Calculated properties

ErCuGe (P6_3mc), (0001) surface, terminated by half a plane of Er over Cu by r²SCAN → work function Φ 2.44 eV